First-principles data

PBEsol on HSE06 geometries predicts that the Zr–vacancy complex (Zr_La–v_O) in hexagonal La2O3 (#164) (charge +2, spin 1/2, on the O site with 4 La at a mean 2.39 Å, about C3v symmetry, nucleus: La with 7 O at 2.35 to 2.93 Å, 3.82 Å from the atom with the most spin, mean of 6 alike) (remark: hardly checked against measurements for such a metal; the orbital term is left out, and may be large; the isotropic part lacks core polarization) has an isotropic ¹³⁹La hyperfine coupling a of 16.2 MHz and an axial ¹³⁹La hyperfine coupling b (A∥ = a + 2b) of 0.26 MHz.

HSE06 hybrid DFT predicts that the La–vacancy complex (La_Hf–v_O) in ZrHfO4 (#7) (polar orthorhombic phase, Hf and Zr in alternate (001) planes, charge -2, spin 1/2, on the O site with 2 Hf and 1 Zr at a mean 2.11 Å, about C1 symmetry, nucleus: La with 7 O at 2.33 to 2.89 Å, part of the defect, 3.53 Å from the atom with the most spin) (remark: hardly checked against measurements for such a metal; the isotropic part lacks core polarization) has an isotropic ¹³⁹La hyperfine coupling a of -26.6 MHz and an axial ¹³⁹La hyperfine coupling b (A∥ = a + 2b) of 7.04 MHz.